tin triphosphide (space group R-3m, No. 166), element: Sn | r²SCAN+rVV10, harmonic | RMS displacement of Sn along one axis at 298 K (r2SCAN) 0.092 angstrom